{"compound": "Cd2Hg2SSe2Te", "space_group": "Amm2", "method": "Stillinger-Weber (force field)", "B_0 [GPa]": 52}
{"compound": "Cd3Be2Se4Te", "space_group": "R3m", "method": "HISS+SOC", "mean atomic volume [Å³ per atom]": 24.9}
{"compound": "TaW2Mo5", "space_group": "P4/mmm", "method": "DFT-PBEsol", "calculated band-gap energy [eV]": 0.00}
{"compound": "NaAg3ZrSe2S2", "space_group": "Cmm2", "method": "DFT-HSE06", "onset energy of strong light absorption (abs. coeff. 10/μm) [eV]": 3.571, "reflectance (589 nm) [%]": 17.74, "index of refraction at 589 nm": 2.456, "optical constant k at λ = 589 nm": 0.000, "index of refraction at 193 nm": 1.852, "optical constant k at λ = 193 nm": 1.193}
{"compound": "Pb2SSe", "system": "ultrathin sheet, ε_biax = -1.6% in plane", "method": "DFT-PBEsol", "remark": "doubtful", "harmonic mean of the directional hole effective masses [m0]": 0.137}
{"compound": "Sr3TiFe2O9", "space_group": "P4/mmm", "system": "ε_[110] = +1.6%, uniaxial", "method": "rSCAN", "net magnetic moment μ [μ_B/atom]": 0.53}
{"compound": "NiIrPt4Al8", "space_group": "P2/m", "method": "DFT-PBEsol", "density of states within about 0.4 eV of the Fermi energy [states/eV per atom]": 0.254, "modulus of rigidity (Hill average) [GPa]": 78.50, "aggregate Young's modulus Y (VRH) [GPa]": 204.6, "VRH Poisson's ratio": 0.303, "v_L (polycrystal) [km s⁻¹]": 5.289, "isotropic aggregate V_S [km s⁻¹]": 2.811}
{"compound": "BaSrNiSbO6", "space_group": "F-43m", "system": "+1% biaxial strain in the (001) plane", "method": "DFT-r2SCAN", "mean atomic volume [Å³ per atom]": 12.6}
{"compound": "BaAgP", "space_group": "P6_3/mmc", "method": "DFT-PBEsol", "formation energy from the elements [eV per atom]": -0.78}
{"compound": "GaB3N4", "space_group": "Imm2", "method": "DFT-r2SCAN", "calculated band-gap energy [eV]": 1.93}
{"compound": "Cu3Al2Sn", "space_group": "Amm2", "method": "DFT-PBEsol", "calculated band-gap energy [eV]": 0.00}
{"compound": "Ta3Nb4Fe", "space_group": "P4/mmm", "system": "alternating spin-up and spin-down (110) planes", "method": "DFT-PBEsol", "remark": "doubtful: differences from other cells or methods may come from unequal k-meshes, smearings or other settings", "ρ [g/cc]": 12.12, "mean nearest-neighbor separation [Å]": 2.763}